First-principles data

Q: What does PBE give for a (100) slab of tetragonal WRuN in P4/nmm, No. 129 (4.2 Å thick film)?
A: The mean distance to the nearest neighbour is 2.013 Å, the distance between the film's outermost nuclei is 3.185 Å and the shortest distance between two atoms is 1.921 Å.

Q: What does PBEsol give for a (112̄0) slab of rhombohedral HfTaC₂ in R3̄m, No. 166 (9.6 Å thick film)?
A: The work function is 3.80 eV.

Task: estimate the r2SCAN+rVV10 result for orthorhombic LaLuZr₂O₇ in Imma, No. 74.
Answer: shear modulus (Hill average) 93.38 GPa, Young's modulus (Hill average) 238.6 GPa and highest zone-centre vibration of the computed cell 778.8 cm⁻¹

Q: What does LAK give for a (110) slab of MgO (4.5 Å thick film)?
A: The calculated band gap is 1.68 eV.
As measured, bulk MgO (Fm-3m) has a band gap of 8.0 eV (probably optical gap).

Task: estimate the r2SCAN result for a (101̄0) slab of hexagonal VMoN₂ in P6₃/mmc, No. 194 (7.3 Å thick film).
Answer: density of states within about 0.2 eV of the Fermi level 0.472 states/eV per atom

Task: estimate the revPBE result for Cu(Co) (next to 8 Co and 4 Ta) in tetragonal TaNbCo₆ in P4/mmm, No. 123 (Cu doping level: 16.7%).
Answer: net spin moment of the cell 0.000 μB and largest spin moment on one atom 0.000 μB

Q: What does r2SCAN+D4 give for a (001) slab of alpha-cristobalite SiO₂ (8.8 Å thick film) (remark: doubtful: it includes the strain energy of another functional's geometry)?
A: The surface energy is 2.26 J/m².
Experimentally, SiO2 (phase not stated) has a mean surface energy of 0.287 J/m² (surface free energy in vacuo).

Task: estimate the revPBE result for a (0001) slab of dhcp La in P6₃/mmc, No. 194 (15.2 Å thick film).
Answer: density of states within about 0.2 eV of the Fermi level 1.705 states/eV per atom

Task: estimate the r2SCAN result for a neutral Fe vacancy in rhombohedral BiFeO3 in R3c (30-atom cell, from the pure elements) (remark: doubtful).
Answer: formation energy 5.17 eV

Q: What does WC give for a (100) slab of orthorhombic SnPb₂Se₂Te in Immm, No. 71 (4.3 Å thick film) (remark: doubtful: it includes the strain energy of another functional's geometry)?
A: The surface energy is 0.29 J/m².

Task: estimate the SevenNet-l3i5 (machine-learned potential) result for monoclinic Ga₃AlN₄ in Cm, No. 8.
Answer: volume 11.4 Å³ per atom

Task: estimate the PBEsol result for a (112̄0) slab of rhombohedral HgZn₄S₅ in R3m, No. 160 (7.7 Å thick film).
Answer: mean distance to the nearest neighbour 2.291 Å, distance between the film's outermost nuclei 6.808 Å and shortest distance between two atoms 2.249 Å

Task: estimate the MACE-MPA-0 (machine-learned potential) result for orthorhombic Ga₄AlAs₅ in Imm2, No. 44.
Answer: formation energy -0.38 eV per atom

Task: estimate the r2SCAN result for As(Se) (site 2 of 2) in trigonal Cd₃SeTe₂ in P3m1, No. 156 (1 out of 6).
Answer: lattice constant a 4.516 Å, lattice constant c 22.41 Å, mean distance from the doped site to its 4 nearest neighbours 2.610 Å and change in volume per atom -0.318 %

Q: What does LDA give for the (0001) surface of β-Si3N4 in P63/m (5.8 Å film) (remark: doubtful: it includes the strain energy of another functional's geometry)?
A: The surface energy is 2.99 J/m².
As measured, Si3N4 (phase not stated) has a mean surface energy of 1.8 J/m² (clean powder surface).

Task: estimate the PBE result for a (110) slab of fluorite-type Al₂Cu in Fm3̄m, No. 225 (6.1 Å thick film) (remark: doubtful).
Answer: density of states within about 0.2 eV of the Fermi level 0.413 states/eV per atom

Task: estimate the WC result for a (110) slab of orthorhombic Cu₂InAl₃ in Fmm2, No. 42 (4.3 Å thick film) (remark: doubtful: it includes the strain energy of another functional's geometry).
Answer: surface energy 1.22 J/m²

Task: estimate the HSE06 result for a (110) slab of orthorhombic Pb₂OFCl in Cmme, No. 67 (5.3 Å thick film).
Answer: electron affinity 2.12 eV

Q: What does MACE-MPA-0 (machine-learned potential) give for a (100) slab of tetragonal LaNi₂B₂C in I4/mmm, No. 139 (7.5 Å thick film)?
A: The surface energy is 1.51 J/m².

Q: What does PBEsol give for Rh3Co7Ru2 in P321?
A: The volume is 11.7 Å³ per atom.

Q: What does PET-OMat-S (machine-learned potential) give for v(W)⁰ in orthorhombic WS₃ in Imma, No. 74 (S-rich environment, 32 atoms per supercell)?
A: The formation energy is 1.34 eV.

Task: estimate the r2SCAN result for v(Ge)⁰ (next to 4 Se) in monoclinic Ge₄SSe₇ in C2, No. 5 (simulation box of 36 atoms).
Answer: mean outward shift of the defect site's first shell of neighbours -0.607 Å and largest shift of a host atom 1.009 Å

Task: estimate the PBEsol result for monoclinic Pb₃Sn in C2/m, No. 12 (remark: doubtful: the k-mesh, or the interpolation on it, may be too coarse).
Answer: lattice constant a 5.942 Å, lattice constant b 3.538 Å, lattice constant c 11.39 Å, mean distance to the nearest neighbour 3.368 Å and β of the conventional cell 102.7 °

Q: What does PBE give for Al substituting for B in AlB2-type MgB2 in P6/mmm (1 in 16)?
A: The density of states within about 0.4 eV of the Fermi level is 0.230 states/eV per atom.

Task: estimate the revTPSS result for a thin film exposing the (110) face of YScN₂ (film thickness ~10 Å, {100}-oriented with respect to the parent cubic axes, Al in place of the outermost Y).
Answer: electron affinity 4.17 eV

Q: What does PBEsol give for a sheet of WMoS2Se2 in Cm (2 layers) (remark: doubtful)?
A: The mean electron effective mass is 1.30 electron masses.

Q: What does PBE give for v(Ni)⁰ (site 2 of 8) in monoclinic Ni₈GeSi₃ in Pm, No. 6 (24-atom supercell, elemental reference states) (remark: doubtful: it includes the strain energy of another functional's geometry)?
A: The formation energy is 0.91 eV.

Q: What does PBE0 give for Pb substituting for Ga in Ga2S2Te in I41md (1 in 12)?
A: The calculated gap between filled and empty levels is 1.379 eV, the net spin moment of the cell is 1 μB and the largest spin moment on one atom is 0.299 μB.

Q: What does MS2 give for a (112̄0) slab of trigonal SrGa₂H₂ in P3̄m1, No. 164 (6.7 Å thick film)?
A: The work function is 3.55 eV.

Q: What does PBEsol give for cubic BeAlB in F4̄3m, No. 216?
A: The formation energy is -0.05 eV per atom.

Q: What does PW91 give for a (111) film of SrBi3 (about 12 Å thick, with Sn for the outermost Bi)?
A: The work function is 3.38 eV.

Task: estimate the PBEsol result for N(O) (site 2 of 3) in orthorhombic Ru₃PtO₈ in Cmmm, No. 65 (N doping level: 12.5%).
Answer: lattice constant a 6.352 Å, lattice constant b 6.369 Å, lattice constant c 6.203 Å, mean distance from the doped site to its 3 nearest neighbours 1.907 Å and change in volume per atom 0.263 %